Simulation summary

According to rev-vdW-DF2, the band of the scissor of CH2 bonded to two C (one mode per cell) at the reacting site before the step O-H* + O-Ru(EtCp)* → (O)2Ru* + EtCpH (earlier: Ru(EtCp)(dmpd) binds at O-H and loses dmpd as Hdmpd; dmpd = 2,4-dimethylpentadienyl) on a-SiO2 (4.1 OH/nm²) (cell covering 1.5 square nanometres) (remark: not checked against measurements; one small patch, and a learned potential made the glass) has an infrared intensity I⊥ (per cell, field perpendicular to the surface plane) of 2.0 km/mol.